First-principles data

When HfCu4Zn5 (P4/mmm) is calculated with r²SCAN, the CIELAB lightness is 84, the a* is 9, the yellowness (b*) is 22 and the chroma (C*ab) is 24.